## wurtzite gallium(III) nitride [P6_3mc, No. 186], sodium-for-gallium substitution (Na_Ga), charge 0, spin 1, about Cs symmetry, nucleus: Ga with 4 N at 1.93 to 1.94 Å, 1.94 Å from the atom with the most spin, mean of 2 alike, the higher in isotropic coupling's size of 2 such
r²SCAN on HSE06 geometries results
remark: the isotropic part lacks core polarization; in a test radical the isotropic part was over 25% off the all-electron value
isotropic hf interaction constant a of ⁶⁹Ga: -50.6 MHz
⁶⁹Ga anisotropic hyperfine parameter b (A∥ = a + 2b): 0.78 MHz